Calculated properties

Compound, Symmetry, Functional, Shear elastic modulus [GPa], Young's modulus of elasticity [GPa], experiment
Y2O3, "R-3c, rhombohedral", r²SCAN, 67, 174, "Y2O3 (Ia-3): shear modulus 69.6 GPa (ceramic, 298 K, extrapolated to zero porosity); Y2O3 (cubic, Ia-3): Young's modulus 173 GPa"
Fe2CoB2, "P4/mbm, tetragonal", r²SCAN, 157, 387, -